Simulation summary

OH-terminated α-quartz SiO₂(0001) (geminal silanols, 9.7 OH/nm²), etch step (*O)2SiF2 + H2S(g) → (*O)SiF2(SH) + *OH (H2S breaking the Si-O back bond), 1.44 nm² cell | HSE06-D3(BJ)//r2SCAN+rVV10 with a CCSD(T) cluster correction (remark: r2SCAN+rVV10 missed its lab check on barriers; a higher saddle may lie on the way) | energy barrier from the adsorbed reactants to the transition state: 2.41 eV | ΔE‡ measured from the separated reactants: 1.91 eV | reverse barrier height: 1.35 eV
the aqueous cleavage of the Si-N bond of Si(NHSiH3)F2-NHSiH3 (a cluster model of silicon nitride) by water (helped by H3PO4), 3 further explicit waters, etchant at 1 mol/L, associative path | r2SCAN-D4/SMD//B3LYP-D4 (remark: this method missed its lab check) | relative free energy ΔG of the adduct INT3 at 25 °C with the separated reactants as reference: 7.6 kJ/mol | ΔG‡ of TS4 measured from the separated reactants (Si–O bond-forming step, 25 °C): 28.0 kJ/mol | ΔG of adduct intermediate IM4 with respect to the separate reactants at 25 °C: -25.0 kJ/mol | ΔG(INT5, adduct) at 25 °C relative to separated reactants: -36.2 kJ/mol | Gibbs energy of the sixth transition state relative to the separated reactants (Si-O breaks and 3 H transfers, 25 °C): 24.2 kJ/mol | relative Gibbs energy of adduct IM6 at 25 °C (separated reactants = 0): 1.6 kJ/mol
B2 NiAl in Pm-3m, Au on Al's site | GGA-PBEsol (remark: not checked against measurements) | one third of the trace of the isotropic elastic dipole tensor, Tr(P)/3 (positive if the defect expands the lattice): 4.7 eV
wurtzite-type Al₀.₇₅Sc₀.₂₅N with zinc substituted on 8.33% and hafnium on 8.33% of the cation sites, stress-free, one quasi-random Al28Sc12Hf4Zn4N48 cell | GGA-PBEsol | basal-plane static dielectric constant at fixed strain: 10.38 | low-frequency dielectric constant for E ∥ c, clamped cell: 15.02
low-density amorphous structure of InGaZnO₄ at 5.53 grams per cubic centimetre, O atom (bonded to 2 In and 1 Ga; 3.13 Å from the defect) at an O vacancy holding two H (charge +2; as one H on metal and a hydroxyl; the missing O was bonded to 2 In and 2 Zn; nearest metals In at 1.9 Å, In at 2.1 Å, Zn at 2.4 Å, Zn at 3.1 Å and Ga at 3.6 Å) | LAK on r2SCAN geometries (remark: such values missed their lab check; a learned potential made the glass) | oxygen-17 quadrupolar coupling C_Q: 4.99 MHz
the reaction CH3OH* → CH3O* + H* on Ru(0001) precovered with 1.3 PhEt per nm², 1.59 nm² cell, PhEt: ethylbenzene | RPBE//rev-vdW-DF2 | barrier height from the adsorbed reactant to the transition state: 0.73 eV | E_TS − E(separately adsorbed products): 1.13 eV
Co/Si-terminated CoSi(100) with one Co atom 4.3 Å below the surface replaced by Ag | rev-vdW-DF2 (remark: this method missed its lab check on pure metals; the clean slab may be magnetic) | E_f(Ag_Co) vs. solid Ag and FM bulk Co: 2.85 eV
removal of one hydrogen atom from an isolated ScHCl₂ molecule to leave ScCl₂ | B2GP-PLYP-D3(BJ)//ωB97X-D3(BJ) (remark: not checked against measurements) | bond dissociation energy (BDE) at 0 K: 3.04 eV